Computed values

Q: What does transition-state theory on HSE06-D3(BJ)//r2SCAN+rVV10 give for the etch step (*Ge)(*GeH)(*Si)SiH + HCl(g) → (*GeH)(*Si)SiHCl + *GeH (HCl breaking the Si-Ge back bond) on (2×1)-reconstructed Si0.5Ge0.5(100) surface with each dimer atom terminated by one hydrogen atom (reacting Si initially bonded to H (1.49 Å), Si (2.36 Å), Ge (2.40 Å) and Ge (2.45 Å), breaking the 2.40 Å bond, cell area 1.22 nm²) (remark: r2SCAN+rVV10 missed its lab check on barriers; a lower path may exist; one random arrangement of the alloy)?
A: The log base 10 of the number of barrier crossings per second per open site from the gas at 25 °C and 1 Torr is -16.9, the log base 10 of the number of barrier crossings per second per open site from the gas at 250 °C and 1 Torr is -8.3, the log base 10 of the number of barrier crossings per second per open site from the gas at 600 °C and 1 Torr is -3.6, the log₁₀[k(25 °C)/s⁻¹] for reaction from the adsorbed complex is -11.7 and the log₁₀[k(250 °C)/s⁻¹] for reaction from the adsorbed complex is -1.5.

Q: What does DFT (r2SCAN) give for an O atom (bonded to 1 In, 1 Ga and 1 Zn; 2.97 Å from the defect) at an O vacancy holding one H (charge +1; as H on metal; the missing O was bonded to 1 In and 2 Zn; nearest metals In at 1.9 Å, Zn at 2.2 Å, Zn at 2.3 Å, Zn at 3.3 Å and In at 4.1 Å) in amorphous InGaZnO4 of low density (5.24 g/cm³) (remark: not checked against measurements; a learned potential made the glass; includes a lasting rearrangement of the glass; without the cell's charged background, about 0.2 eV higher per unit of positive charge; with the core hole its sign may differ)?
A: The initial-state O 1s binding energy relative to the average for oxygen in the defect-free film is -0.17 eV and the initial-state O 1s core-level shift (CLS) from the same atom's binding energy in the pristine structure is 0.00 eV.

Task: estimate the scalar-relativistic ωB97M-V result for an isolated system of one neutral helium atom and one neutral magnesium atom (lowest state found, E(AB) − E(A) − E(B)) (remark: not checked against measurements).
Answer: interaction energy at a separation of 0.6 Å 63.66 eV, interaction energy at a separation of 0.7 Å 40.69 eV, interaction energy at a separation of 0.8 Å 26.01 eV, interaction energy at a separation of 0.9 Å 16.79 eV, interaction energy at a separation of 1 Å 11.03 eV and interaction energy at a separation of 1.1 Å 7.426 eV

Q: What does optB88-vdW//r2SCAN+rVV10 give for the reaction MoOF3* + H2 → MoHF3(OH)* on amorphous TiO2 with 4.1 OH per nm², carrying the product of O-H* + MoOF4 → O-MoOF3* + HF (1.46 nm² cell) (remark: not checked against measurements; one patch of a glass that a learned potential made; the reference surface relaxed to a lower form)?
A: The surface reaction barrier starting from the adsorbed state is 1.83 eV, the ΔE_TS (vs. separated reactants) is 1.70 eV and the final-state energy with products adsorbed, relative to reactants at infinite separation is 0.90 eV.

Task: estimate the DFT (r2SCAN) result for sodium interstitial migration in 4H-silicon carbide (path: the lowest for long-range travel within one plane, charge +1) (remark: not checked against measurements).
Answer: diffusion barrier at -1.5% volume change under isotropic (hydrostatic) strain 2.896 eV, diffusion barrier at +1.5% volume change under isotropic (hydrostatic) strain 2.756 eV, activation energy for migration under -2% biaxial strain in the (001) plane 2.575 eV, activation energy for migration under +2% biaxial strain in the (001) plane 3.014 eV, activation energy for migration in the most favorable orientation, uniaxially stressed along [100] to -1% strain 2.767 eV and activation energy for migration in the most favorable orientation, uniaxially stressed along [100] to +1% strain 2.853 eV

Q: What does ωB97M-V//ωB97X-D3(BJ) give for the gas-phase dissociative ionization e⁻ + AlMe(acac) → Al(acac)⁺ + CH3 + 2 e⁻ (acac: acetylacetonato) (remark: not checked against measurements)?
A: The thermochemical onset at 0 K is 8.66 eV.

Task: estimate the rev-vdW-DF2//r2SCAN+rVV10 result for the reaction [C8H18O3P]H* + HfCp(NMe2)3 → [C8H18O3P]Hf(C5H5)(NMe2)2* + HNMe2 (HfCp(NMe2)3 = (cyclopentadienyl)tris(dimethylamido)hafnium) at a full inhibitor layer of octylphosphonic acid (bound by OctPO3H2 → PC8H18O3* + ½ H2; 5.4 per nm²) on pristine W(110) (slab cell with a surface area of 1.48 nm²) (remark: not checked against measurements; from a constrained structure, not a true saddle).
Answer: ΔE_TS (vs. separated reactants) 9.62 eV and surface reaction barrier starting from the adsorbed state 10.14 eV

Task: estimate the r2SCAN + T-matrix and Boltzmann transport result for niobium substituting for tin in rutile stannic oxide (P4_2/mnm, No. 136) (direction-averaged, q = +1, n_def = 1e20 cm⁻³, carrier-phonon scattering not included) (remark: this method missed its lab check on dopants that give free carriers; the defect's scattering is probably a little low; the change in the bonds probably reaches beyond the atoms calculated).
Answer: lattice thermal conductivity at 300 K with a boundary scattering length of 20 nm 11.0 W/mK, lattice thermal conductivity at 300 K with a boundary scattering length of 100 nm 20.7 W/mK and lattice thermal conductivity at 300 K with a boundary scattering length of 1000 nm 32.5 W/mK